First-principles data

Crystal & Symmetry & System & Functional & Remark & Result \\
\hline
wurtzite zinc oxide & - & migration of the Cu_Zn–Va_Zn pair, path: the lowest for long-range travel within one plane, charge -2 & DFT (PBEsol) & not checked against measurements & migration barrier 1.03 eV \\
diffusion of the Ti self-interstitial along the coincidence interface of C54 TiSi2(001) with bcc Ta(110) & - & matched at 6:15 surface cells, rotated by 10.7°, Ta strained by 1.6% and 0.2%, with a the shortest axis and c the longest & DFT (PBEsol) & the same calculation in r2SCAN missed its lab check; an idealized interface & migration barrier (along [110]) 2.36 eV; migration barrier (in the plane, perpendicular to [110]) 2.36 eV \\
diamond-cubic Ge & Fd-3m & Zn migration by the interstitial mechanism, path: the lowest for long-range travel, charge +2 & HSE06 hybrid DFT & - & migration barrier 0.23 eV \\
diffusion of the interstitial H in bulk MnP-type NiSi & - & - & DFT (PBEsol) & not checked against measurements & migration barrier 0.33 eV \\
Ti2CN & I41/amd & W migration by the interstitial mechanism, an ordered alloy & PBEsol on r2SCAN geometries & not checked against measurements & migration barrier (along [100]) 1.25 eV; migration barrier (in all three dimensions) 1.53 eV; solution energy at the highest saddle (against bulk W) 11.57 eV; energy of the true interstitial above the lowest form, where it takes a host atom's site 0.15 eV; migration barrier as a true interstitial, never resting on a host atom's site 1.38 eV \\
ditungsten nitride & I41/amd & Ta diffusing interstitially & r2SCAN meta-GGA & not checked against measurements; the host's order may not be its lowest; the ideal crystal is unstable in this method; a lower path may be missing & migration barrier (along [100]) 1.27 eV; migration barrier (in all three dimensions) 1.79 eV; solution energy at the highest saddle (against bulk Ta) 9.03 eV; migration barrier as a true interstitial, never resting on a host atom's site 0.71 eV \\
zinc-blende GaAs & F-43m & Al migration by the interstitial mechanism, path: the lowest for long-range travel, charge +1 & HSE06 hybrid DFT & - & migration barrier 1.41 eV \\
ditantalum nitride & P-31m & Ag diffusing interstitially & optB86b-vdW on r2SCAN geometries & not checked against measurements & migration barrier (within the (001) plane) 1.27 eV; migration barrier (in all three dimensions) 3.01 eV; solution energy at the highest saddle (against bulk Ag) 8.78 eV \\
magnesium oxide & Fm-3m & P diffusing interstitially, path: the lowest for long-range travel, charge -1 & HSE06 hybrid DFT & not checked against measurements & migration barrier 1.25 eV; migration volume (positive if pressure raises the barrier) 2.7 Å³; slope of the migration barrier with tensile biaxial strain in the (001) plane (minimum over orientations) -141 meV/%; slope of the migration barrier with tensile biaxial strain in the (001) plane (maximum over orientations) 13 meV/%; slope of the migration barrier with tensile strain under uniaxial stress along [110] (minimum over orientations) -166 meV/%; slope of the migration barrier with tensile strain under uniaxial stress along [110] (maximum over orientations) 31 meV/% \\
ruthenium & P63/mmc & Al diffusion by exchange with a vacancy, substitutional on the Ru site, paired with V_Ru & PBEsol on r2SCAN geometries & not checked against measurements & migration barrier (in all three dimensions) 2.20 eV; top of the highest hop in which the guest moves (above the lowest guest-vacancy pair) 0.88 eV; solute-vacancy binding energy (positive if they attract) 0.26 eV \\
zinc blende indium phosphide & F-43m & migration of the Sn_In–Va_In pair, path: the lowest for long-range travel, charge -2 & DFT (PBEsol) & - & migration barrier 1.78 eV \\
TaC & Fm-3m & Ni migration by the interstitial mechanism & RPBE on r2SCAN geometries & not checked against measurements & migration barrier (in all three dimensions) 2.45 eV; solution energy at the highest saddle (against bulk Ni) 7.11 eV \\